Calculated properties

## monoclinic TiNb3Te3I5 (Cm)
r²SCAN+rVV10 results
ΔEf: -0.67 eV per atom

## orthorhombic Be2Ge3O8 (Pmn2_1), temperature: 300
HSE06 results
lattice part of the thermal conductivity parallel to c at 300 K (Boltzmann transport theory, HSE06 hybrid DFT): 27.87 W/(m·K)

## Sr2HfO4 (P42/ncm), (100) surface
r2SCAN results
surface formation energy: 1.13 J/m2

## monoclinic ZnAlP2N5 (Cm), (0 1 0)-oriented surface
r2SCAN results
surface formation energy: 1.60 J/m2